- isolated Cu adatom on Ru(0001) with 25% Zr in the top layer: r2SCAN+rVV10 (remark: the added element's arrangement is assumed) d(ad–Ru), shortest, most stable site 2.50 angstrom, elevation above the unadsorbed surface's outermost atom at the energetically lowest site 1.48 angstrom, Bader charge at the lowest-energy site -0.13 e, unsigned Hirshfeld spin moment of the adatom in its ground-state adsorption site 0.00 μ_B